First-principles data

Within r2SCAN, orthorhombic Pd₇Cu (Fmmm, #69) is found to have a bulk modulus of 182 GPa.
VPO5 (P4/nmm) (started as P4/nmm) was studied in BEEF-vdW, where its bulk modulus equals 54 GPa.
cubic Cu₇Pb (Fm-3m, #225) was studied in PBEsol, where its bulk modulus equals 136 GPa.
monoclinic Ca₂N₂Br (C2/c, #15) was studied in PET-MAD-S 1.6 (machine-learned potential), where its bulk modulus equals 47 GPa.
Within PET-OMAD-S (machine-learned potential), K2PdS2 (Pbam) is found to have a bulk modulus of 34 GPa.
Within MACE-MPA-0 (machine-learned potential), tetragonal CrRuIr₂ (P4/mmm, #123) is found to have a bulk modulus of 318 GPa.
cubic PtIn₄ (Im-3m, #229) was studied in optB88-vdW, where its bulk modulus equals 47 GPa.
Within PBEsol, tetragonal BeAl₂SiN₄ (I-42m, #121) is found to have a bulk modulus of 211 GPa.
orthorhombic Cs₂AuAs (Cmcm, #63) was studied in PBEsol, where its bulk modulus equals 18 GPa.
Within r2SCAN, tetragonal Ti₃NbCo₂ (P4/mmm, #123) is found to have a bulk modulus of 171 GPa.
orthorhombic MgCoCuZn (Pmmm, #47) was studied in SevenNet-l3i5 (machine-learned potential), where its bulk modulus equals 110 GPa.
tetragonal Fe₇Mn₃PdNi₃ (P4mm, #99) was studied in r2SCAN (remark: doubtful), where its bulk modulus equals 151 GPa.
tetragonal Y₂Zn₂Pb (P4/mbm, #127) was studied in PET-OMAD-S (machine-learned potential), where its bulk modulus equals 62 GPa.
Within PET-OMat-S (machine-learned potential), ZrCo7 (Fm-3m) is found to have a bulk modulus of 161 GPa.
trigonal W₂ZrS₅Te (P3m1, #156) was studied in rVV10, where its bulk modulus equals 51 GPa.
tetragonal CrAu₃ (I4/mmm, #139) was studied in r2SCAN, where its bulk modulus equals 142 GPa.
Within HSE06, PtCoGeSi (P4mm) (on the lattice of PtTiGeSi) is found to have a bulk modulus of 78 GPa.
Within r2SCAN, LiMgPdSn-type CrFeCoGe is found to have a bulk modulus of 201 GPa.
Within PET-MAD-S 1.6+D3(BJ) (machine-learned potential), tetragonal Li₂InGaS₄ (I-42m, #121) is found to have a bulk modulus of 48 GPa.
tetragonal Co₂TaAl (P4/mmm, #123) was studied in PBEsol, where its bulk modulus equals 218 GPa.
Within PBEsol, tetragonal Mg₂NaAlSe₄ (I-42m, #121) (on the lattice of Mg2AgAlSe4) is found to have a bulk modulus of 53 GPa.
Mn2FeZn3 (P4/mmm) was studied in SevenNet-l3i5 (machine-learned potential) (remark: not the ground state), where its bulk modulus equals 108 GPa.
Within SevenNet-l3i5 (machine-learned potential), trigonal MgZn₅Se₄Te₂ (P31m, #157) is found to have a bulk modulus of 50 GPa.
Within PBEsol, LuAsO3 (R3m) is found to have a bulk modulus of 80 GPa.
tetragonal HfMn₂As₂ (I4/mmm, #139) (on the lattice of HfMn2P2) was studied in HSE06, where its bulk modulus equals 339 GPa.
Within r2SCAN, orthorhombic V₂Pd₂GeSi (Pmc2₁, #26) (on the lattice of Ta2Pd2GeSi) is found to have a bulk modulus of 101 GPa.
Within PBEsol, ScTe4 (P4/mcc) is found to have a bulk modulus of 30 GPa.
Within r2SCAN, hexagonal ScBr₃ (P6₃/m, #176) is found to have a bulk modulus of 9 GPa.
trigonal Hf₄SnS₈Te₂ (P3m1, #156) was studied in r2SCAN+rVV10, where its bulk modulus equals 34 GPa.
CsRb3P2Br10 (Pmm2) (on the lattice of CsRb3P2Cl10) was studied in r2SCAN, where its bulk modulus equals 26 GPa.
tetragonal SrLa₄Mg (P4/mmm, #123) was studied in WC, where its bulk modulus equals 27 GPa.
Within PBEsol, cubic TiPtPb (F-43m, #216) is found to have a bulk modulus of 137 GPa.